First-principles data

PW91 gives Sn substituting for Ti in corundum-type Ti2O3 in R-3c (25% Sn) (remark: doubtful) a density of electronic states g(E) within roughly 0.4 eV on either side of the Fermi level of 0.687 states/eV per atom.
PBEsol predicts that Ga substituting for Sn in CdSnSb2 in R3m (1 in 7) has a density of electronic states g(E) within roughly 0.4 eV on either side of the Fermi level of 0.240 states/eV per atom.
PBE predicts that a neutral gold interstitial in Cu3Au-type PdAu$_3$ (32-atom cell) has a density of electronic states g(E) within roughly 0.4 eV on either side of the Fermi level of 0.355 states/eV per atom.
PBE predicts that a neutral germanium vacancy defect (site 2 of 5) in C1 Ge5 in P-1 (24-atom cell) has a density of electronic states g(E) within roughly 0.4 eV on either side of the Fermi level of 0.230 states/eV per atom.
r2SCAN predicts that As1 Nb1 P1 Ta1 in Imm2 has a density of electronic states g(E) within roughly 0.4 eV on either side of the Fermi level of 0.197 states/eV per atom.
r2SCAN gives FeSi-type AuBe a density of electronic states g(E) within roughly 0.4 eV on either side of the Fermi level of 0.223 states/eV per atom.
PBEsol gives copper substituting for lithium (next to 1 Cd, 10 Li and 3 Zn) in Cd1 Li6 Zn1 in R-3m (1 in 24) a density of electronic states g(E) within roughly 0.4 eV on either side of the Fermi level of 0.408 states/eV per atom.
PBE predicts that Fe1 Ni2 Pt1 in Cmmm has a density of electronic states g(E) within roughly 0.4 eV on either side of the Fermi level of 1.009 states/eV per atom, a spin polarization near the Fermi level of -53.29 % and a largest on-site spin moment of 2.889 μ_B.
PBE gives Co1 Ni2 Si6 in P-3m1 a density of electronic states g(E) within roughly 0.4 eV on either side of the Fermi level of 0.202 states/eV per atom.
WC predicts that zinc substituting for gallium in Au1 Ga1 O2 in P6$_3$/mmc (25% Zn) has a density of electronic states g(E) within roughly 0.4 eV on either side of the Fermi level of 0.260 states/eV per atom.
PBEsol gives C1 Ge1 Si2 in P3m1 a density of electronic states g(E) within roughly 0.4 eV on either side of the Fermi level of 0.165 states/eV per atom.
PBEsol predicts that Ge substituting for Al (site 2 of 3) in Ni2Al5 in R-3m (1 in 20) has a density of electronic states g(E) within roughly 0.4 eV on either side of the Fermi level of 0.392 states/eV per atom.
vdW-DF-cx gives Cu2 Ti1 W1 in P4mm a density of electronic states g(E) within roughly 0.4 eV on either side of the Fermi level of 0.894 states/eV per atom and an alloy formation enthalpy from the P4/nmm parent compounds TiCu and WCu of 57.40 meV per atom.
r2SCAN gives Sb substituting for Mo in CrMoCN in P3m1 (1 in 9) a density of electronic states g(E) within roughly 0.4 eV on either side of the Fermi level of 0.488 states/eV per atom, a spin polarization near the Fermi level of 22.87 %, a total magnetization of the cell of 9.685 μ_B and a largest on-site spin moment of 1.742 μ_B.
PBE predicts that Co1 Ga8 Y2 in P4/mmm has a density of electronic states g(E) within roughly 0.4 eV on either side of the Fermi level of 0.359 states/eV per atom.
AM05 gives Al3 Ga1 Zr4 in Pmmm a density of electronic states g(E) within roughly 0.4 eV on either side of the Fermi level of 0.718 states/eV per atom.